First-principles data

## NiMoNb2 (110) surface (P4/mmm, #123), film thickness 4.5 Å
MACE-MPA-0 (machine-learned potential) results
γ_surf: 1.97 J m⁻²

## Ga2Co (Cmcm, #63)
HISS results
calculated band gap: 0.00 eV

## cesium dibromoiodide (CsIBr2) (R-3m, #166), (11-20) surface plane, film thickness 9.6 Å
hybrid DFT (HSE06) results
calculated direct gap E_g,dir: 2.950 eV

## hP16-tungsten triboride, neutral vacancy on the B sublattice, 48-atom host supercell, B-rich regime
DFT (r2SCAN) results
ΔE_f: 2.35 eV

## NiMoSrP2 (I-4m2, #119), neutral interstitial Ni, 25-atom supercell, referenced to the pure elements
DFT (r2SCAN) results
ΔE_f: 1.30 eV

## Zr3ZnIn2 (P4/mmm), neutral Zn vacancy, 24-atom cell, from the pure elements
DFT (r2SCAN) results
ΔE_f: 2.13 eV

## NbTa2Hf3C6 (P-1, #2), neutral interstitial C, 24-atom supercell, referenced to the pure elements
DFT (PBEsol) results
ΔE_f: 4.64 eV

## rock salt hafnium carbide, Ga dopant on a Hf site, substitution level 1/16
r2SCAN+D3(BJ) results
substitution energy: 6.01 eV

## NiFe2Se4, (001) film, about 10 Å thick
PBEsol+DMFT results
largest long-lived d-shell local moment in the paramagnetic state: 1.961 μB
maximum short-time (τ = 0) d-shell moment: 2.437 μB
m*/m_band: 2.862

## NiMoNb4 (P4/mmm, #123)
SOGGA results
cell volume per atom: 15.8 Å³/atom

## B4CO4 (110) surface (I-4, #82), film thickness 12.1 Å
DFT (PBEsol) results
γ_surf: 1.26 J m⁻²

## Ca3SbBr3 (Pm-3m, #221), neutral vacancy on the Sb sublattice, 28-atom supercell, referenced to the pure elements
DFT (LDA) results
remark: doubtful: it includes the strain energy of another functional's geometry
ΔE_f: 4.08 eV

## In2PtSc (Cmcm, #63), Ga dopant on an In site, substitution level 1/16
DFT (r2SCAN) results
D(E) averaged from about 0.4 eV below to about 0.4 eV above E_F: 0.401 states/eV per atom

## nickel polonide (NiPo) (P6_3/mmc, #194), (10-10) surface plane, film thickness 14.4 Å
DFT (LDA) results
remark: doubtful: it includes the strain energy of another functional's geometry
γ_surf: 0.81 J m⁻²

## Al2Si2S5O (Cm)
DFT (LDA) results
remark: doubtful
orientationally averaged effective hole mass (harmonic average): 0.562 m0

## P-AlTi3C, Nb dopant on an Al site, with 25% niobium
r2SCAN+D3(BJ) results
D(E) averaged from about 0.4 eV below to about 0.4 eV above E_F: 0.653 states/eV per atom